First-principles data

formula, symmetry, case, method, remark, result
Y2BaO2, I4/mmm, "(101) surface, 7.7 Å thick", PBEsol, -, "near-Fermi-level density of states (DOS, window half-width ≈ 0.2 eV) 0.691 states/eV per atom"
LaCoPdSb2, P4/nmm, "(110) surface, 9.0 Å film", LDA, -, "near-Fermi-level density of states (DOS, window half-width ≈ 0.2 eV) 0.738 states/eV per atom"
CoTeI, Pmmn, "two-dimensional (2D) nanosheet, 2L", HSE06, -, "near-Fermi-level density of states (DOS, window half-width ≈ 0.2 eV) 0.221 states/eV per atom"
Ni2MgCa2, Immm, "(100) surface, 12.4 Å thick", r2SCAN, -, "near-Fermi-level density of states (DOS, window half-width ≈ 0.2 eV) 0.484 states/eV per atom"
Au5Ti3, P4/mmm, "(110) surface, 4.8 Å thick", HSE06, -, "near-Fermi-level density of states (DOS, window half-width ≈ 0.2 eV) 0.426 states/eV per atom; electron spin polarization in an energy window around EF -13.12 %; maximum local spin moment 1.309 μ_B"
Sn2InAg3, Cmcm, "(010) surface, 8.5 Å thick", r2SCAN, -, "near-Fermi-level density of states (DOS, window half-width ≈ 0.2 eV) 0.393 states/eV per atom"
AgPd8, I4/mmm, "(110) surface, 11.7 Å thick", OFR2, -, "near-Fermi-level density of states (DOS, window half-width ≈ 0.2 eV) 1.791 states/eV per atom"
Mg2Ge, P-62m, "(10-10) surface, 12.3 Å film", r2SCAN, -, "near-Fermi-level density of states (DOS, window half-width ≈ 0.2 eV) 0.218 states/eV per atom"
Ni3Co3W2, R32, "(10-10) surface, 5.8 Å thick", r2SCAN, -, "near-Fermi-level density of states (DOS, window half-width ≈ 0.2 eV) 0.782 states/eV per atom; electron spin polarization in an energy window around EF -21.55 %; maximum local spin moment 1.987 μ_B"
InPtMg, -, "film, in (110) orientation,, roughly 11 Å in thickness, outermost In sites occupied by Ga", PBEsol, -, "near-Fermi-level density of states (DOS, window half-width ≈ 0.2 eV) 0.481 states/eV per atom"
Ti4SiBi2, I4/mcm, "(101) surface, 6.6 Å film", optB88-vdW, -, "near-Fermi-level density of states (DOS, window half-width ≈ 0.2 eV) 1.161 states/eV per atom"
Pd3V2, Cmcm, -, PBEsol, -, "near-Fermi-level density of states (DOS, window half-width ≈ 0.2 eV) 1.288 states/eV per atom"
HfAgCuIn, F-43m, "(110) surface, 9.2 Å film", r2SCAN, doubtful, "near-Fermi-level density of states (DOS, window half-width ≈ 0.2 eV) 0.513 states/eV per atom"
IrPdTe3, Cmc2_1, "(110) surface, 8.0 Å thick", HSE06, -, "near-Fermi-level density of states (DOS, window half-width ≈ 0.2 eV) 0.337 states/eV per atom"
HfZrCu6, R-3, -, r²SCAN+D3(BJ)-ATM, -, "near-Fermi-level density of states (DOS, window half-width ≈ 0.2 eV) 0.631 states/eV per atom"
Cu5Pd2Rh, I4/mmm, "(100) surface, 3.8 Å thick", r2SCAN, -, "near-Fermi-level density of states (DOS, window half-width ≈ 0.2 eV) 0.705 states/eV per atom"
La2PTe, R3m, "(11-20) surface, 12.7 Å thick", r2SCAN, -, "near-Fermi-level density of states (DOS, window half-width ≈ 0.2 eV) 0.517 states/eV per atom"
CsC8, P6/mmm, "(10-10) surface, 12.9 Å film", PBEsol, -, "near-Fermi-level density of states (DOS, window half-width ≈ 0.2 eV) 0.522 states/eV per atom"
V3C, Pmmn, "(100) surface, 4.1 Å thick", HISS, -, "near-Fermi-level density of states (DOS, window half-width ≈ 0.2 eV) 0.733 states/eV per atom"
AlGa2Pd2, -, "film, in (10-10) orientation,, ~11 Å thick, indexed on the ordered crystal's axes", TM, -, "near-Fermi-level density of states (DOS, window half-width ≈ 0.2 eV) 0.397 states/eV per atom"
ZnPt2Fe, P4/mmm, -, WC, -, "near-Fermi-level density of states (DOS, window half-width ≈ 0.2 eV) 0.480 states/eV per atom; mean Fermi velocity ⟨vF⟩ 5.474 10⁵ m/s; electron spin polarization in an energy window around EF -36.73 %; maximum local spin moment 2.890 μ_B"
AlGa2Mn3, Cmmm, "(100) surface, 7.6 Å thick", PBEsol, doubtful, "near-Fermi-level density of states (DOS, window half-width ≈ 0.2 eV) 0.708 states/eV per atom; electron spin polarization in an energy window around EF 4.65 %"
AlPtCa, Pnma, "(100) surface, 14.2 Å thick", WC, -, "near-Fermi-level density of states (DOS, window half-width ≈ 0.2 eV) 0.575 states/eV per atom"
Ni5Ru, Pmmn, "(010) surface, 11.2 Å thick", HISS, -, "near-Fermi-level density of states (DOS, window half-width ≈ 0.2 eV) 0.243 states/eV per atom; electron spin polarization in an energy window around EF -24.79 %; maximum local spin moment 1.989 μ_B"